First-principles data

## reaction of Nb(CH3)3Cl2 with SiH4 to form Nb(SiH3)(CH3)2Cl2 and CH4 in the gas phase
r²SCAN-D4//ωB97X-D3(BJ) results
remark: not checked against measurements
ΔH of reaction at 298 K: -11.8 kJ/mol

## erbium-doped ZrO2, monoclinic P21/c polymorph, 6.25% cation-site substitution, 1.56% of O sites vacant as compensation, clamped to the polar phase's (001) plane at -2% biaxial strain, in its own lowest orientation, one quasi-random Zr30Er2O63 cell
r²SCAN+rVV10 results
effective number of nearest neighbors of Er: 6.8
average bond length lav of Er: 2.240 Å
effective number of nearest neighbors of Zr: 6.5
average bond length lav of Zr: 2.119 Å
effective number of nearest neighbors of O: 3.4
average bond length lav of O: 2.124 Å

## α-Al2O3 in R-3c, rhombohedral, copper in an interstitial position, charge +2, spin 1/2, about Ci symmetry, nucleus: Al with 6 O at 1.81 to 2.07 Å, 2.83 Å from the atom with the most spin, mean of 2 alike
HSE06 results
remark: the isotropic part lacks core polarization
smallest-magnitude principal component of A(²⁷Al): -0.82 MHz
intermediate-magnitude principal component of A(²⁷Al): -2.74 MHz
largest-magnitude principal value of the ²⁷Al hyperfine tensor: -3.05 MHz

## Ti(N(CH3)2)2Cl2* + AlH3* → Ti(N(CH3)2)2Cl* + AlH3Cl* on the Al-terminated γ-TiAl(110) surface
rev-vdW-DF2 results
remark: this method missed its lab check; further bonds break past the saddle
reaction barrier referenced to the separately adsorbed reactants: 0.91 eV

## cubic Rh in Fm-3m, cubic, free-standing 1.35 nm thick (110) film, 10 atomic layers
RPBE on rescaled r²SCAN geometries results
remark: this method missed its lab check on elements' work functions
work function Φ: 4.52 eV

## reaction CoCp(CO)2(g) + 16/7 Al(CH3)3(g) → CoAl(s) + 9/7 Al(CH3)2Cp(g) + 2 CO(g) + 20/7 CH4(g)
ωB97M(2) with measured sublimation enthalpies and rev-vdW-DF2's formation energy of the solid results
remark: the same calculation in ωB97M-V missed its lab check
change in enthalpy on reaction, ΔH, at 298 K: 0.46 eV

## α-quartz O2Si, fluorine in an interstitial position, charge 0, spin 1/2, about C1 symmetry, nucleus: O with 2 Si at 1.60 to 1.62 Å, 2.57 Å from the atom with the most spin
r²SCAN on HSE06 geometries results
¹⁷O quadrupolar coupling constant CQ: -5.00 MHz
spin density integrated over the atom's Voronoi cell: 0.042 electrons

## single gas-phase pair of neutral K and Sn atoms, lowest electronic state found, relative to the separate atoms
scalar-relativistic r²SCAN results
remark: not checked against measurements
V(r = 1.2 Å): 75.04 eV
V(r = 1.3 Å): 51.98 eV
V(r = 1.4 Å): 35.99 eV
V(r = 1.5 Å): 24.97 eV
V(r = 1.6 Å): 17.40 eV
V(r = 1.8 Å): 8.559 eV

## gas-phase dissociative ionization e⁻ + SiH2(PMe3) → SiH(PMe3)⁺ + H + 2 e⁻
CCSD(T)//ωB97X-D3(BJ) results
remark: not checked against measurements
thermochemical threshold Eth(0 K): 9.46 eV

## gas-phase reaction ZrCp(NMe2)3 + H2O → Zr(NMe2)3(OH) + CpH
PBE0-D3(BJ) results
remark: not checked against measurements; the barrier from the reactants' complex may be much higher
Δ‡H (one step, 298 K, from separated reactants): 69.8 kJ/mol
single-step activation entropy from isolated reactants at T = 298 K, p = 1 bar: -151 J/(mol K)

## TiN(111) covered by 2/3 ML O + 1/3 ML OH, both on the N sites that continue the bulk lattice, surface O atom (bonded to 3 Ti, and to Ga of the adsorbate; level with the adsorbate-free surface's top heavy atom) beside intact adsorbed GaMe3, coverage 1.08 per nm²
r²SCAN ΔSCF on r²SCAN+rVV10 geometries results
remark: its lab check passed, but had no case like this; an idealized termination
binding energy of the O 1s photoemission line (zero at the Fermi level, calibrated using one measured line): 530.59 eV

## Fe substitutional at the Mo site of freestanding single-layer 2H-MoTe2
r²SCAN+rVV10 results
remark: not checked against measurements
neutral formation energy from bcc Fe and bcc Mo: 1.92 eV